Calculations on Y substituting for Sr in SrMgPt2Zn in I-4m2 (1 in 5) with MS-B86bl (remark: doubtful: it includes the strain energy of another functional's geometry) yield a ΔE_sub of -0.7 eV.